CpMo(CO)2NO/N$_2$O thermal ALD process for Mo on Mo(110), doses: 10 Pa for 2 s then 100 Pa for 10 s, with 5 s purges / a mean-field microkinetic model on rev-vdW-DF2 (worse than guessing on published processes) (remark: this model missed its lab check; the model has no sink for the precursor's carbon, so any that stays limits growth; saturation is unsure, as dense layers rebuild the surface; self-limited growth, with solid MoO2 favoured; the cycles swing, perhaps falsely, and their mean is taken) / net per-cycle Mo growth at 400 °C 0.22 atoms/nm²